[r2SCAN+rVV10] a-SiO2 surface at a coverage of 4.1 OH/nm², band of the bend of CH bonded to two C and Hf (mixed with the C-C stretch of CH bonded to two C and Hf; the highest in wavenumber of 6 such; 2 modes per cell) at the reacting site after the step O-H* + (O)2Hf(C5H5)(NMe2)* → (O)3Hf(C5H5)* + HNMe2 (earlier: HfCp(NMe2)3 binds at O-H and loses NMe2 as HNMe2, then the grafted group loses NMe2 as HNMe2 to another O-H), 1.5 nm² supercell (remark: one small patch, and a learned potential made the glass; the product may have lower forms): fraction of the band's vibrational character from the assigned motion = 53 %